Calculated properties

Q: What does r2SCAN meta-GGA give for brittle cleavage parallel to the (110) crystallographic plane of cubic SiC (silicon carbide) (F-43m) (cleaved between atomic layers 1.54 Å apart, each surface terminated by both Si and C) (remark: on a k-mesh that may miss the band edges)?
A: The calculated bandgap at a rigid opening displacement of 1.4 Å is 1.11 eV, the calculated bandgap at a rigid opening displacement of 1.9 Å is 0.70 eV, the calculated bandgap at a rigid opening displacement of 2.6 Å is 0.49 eV and the calculated bandgap at a rigid opening displacement of 3.6 Å is 0.33 eV.

Q: What does LAK on r2SCAN geometries give for an In atom (bonded to 6 O at 2.08 to 2.28 Å) in amorphous In2O3 (defect-free, quenched sample 2) (remark: such values missed their lab check, which had only other elements; a learned potential made the glass)?
A: The C_Q(¹¹⁵In) is 193 MHz.

Task: estimate the r2SCAN+rVV10 result for the etch step CH2F2(g) → CH2F (on 1 O and 1 Ti) + F (on 1 Ti) (CH2F2 breaking its C-F bond) on clean TiO<sub>2</sub> anatase (101) (A<sub>cell</sub> = 1.16 nm²) (remark: charges from the smooth valence density).
Answer: atoms-in-molecules charge on the reacting titanium atom in the transition structure 2.36 e, atoms-in-molecules charge on the reacting oxygen atom in the transition structure -1.07 e, atoms-in-molecules charge on the reacting carbon atom in the transition structure 0.83 e and atoms-in-molecules charge on the reacting fluorine atom in the transition structure -0.66 e

Task: estimate the r2SCAN meta-GGA result for Ir substituting for W at the unstable stacking fault for 1/2[1-11] slip on (110) in cubic W (tungsten) (Im-3m).
Answer: Q<sub>Bader</sub>(Ir), site nearest the fault plane -1.30 e, d<sub>NN</sub>(Ir), site closest to fault plane 2.661 Å, iridium Bader net charge away from the fault (bulk-like site) -1.32 e, nearest-neighbor distance of Ir far from the fault 2.77 Å and ΔV<sub>rel</sub> at a site remote from the fault plane -1.3 Å³

Task: estimate the r2SCAN meta-GGA result for Cl_i in a-In-Ga-Zn-O (In:Ga:Zn = 2:1:1) (for E<sub>F</sub> at the CB minimum and ½Cl<sub>2</sub> as the reservoir, at the position where Cl settles at charge -1 as chloride, with bond distances of 2.56 Å to Ga and of 2.62 and 2.66 Å to In) (remark: a learned potential made the glass; not checked against measurements; one site in one model; includes a lasting rearrangement of the glass).
Answer: E^f (q = -1) -0.16 eV

Task: estimate the PBE0-D3(BJ)//ωB97X-D3(BJ) result for the gas-phase abstraction Ir(EtCp)(cod) + H → Ir(cyclo[C(CH2CH2)CHCHCHCH])(cod) + H2 (cod: 1,5-cyclooctadiene) (remark: the same calculation in ωB97M-V missed its lab check on transition metals' reaction enthalpies).
Answer: ΔH<sub>rxn</sub> at 298 K -6.3 kJ/mol

Task: estimate the r2SCAN+rVV10 result for the reaction Si-H* + HfCl4 → Si-HfCl3* + HCl (ligand exchange on a hydrogen-ended surface) on Si<sub>0.5</sub>Ge<sub>0.5</sub>(100)(2×1)-H with all dimer atoms singly H-terminated (in-plane supercell area 1.22 nm²) (remark: one random arrangement of the alloy).
Answer: TS distance between the H and Cl atoms that become bonded 1.37 Å, TS distance between the Hf and Si atoms that become bonded 2.74 Å, d(Si–H) at the TS (bond cleaved) 2.21 Å, d(Hf–Cl) at the TS (bond cleaved) 2.77 Å and lower bound on the imaginary vibrational wavenumber of the transition state 281 cm^-1

Task: estimate the ωB97X-D3(BJ) result for gaseous PdBr2 (name: palladium dibromide).
Answer: ZPE 0.042 eV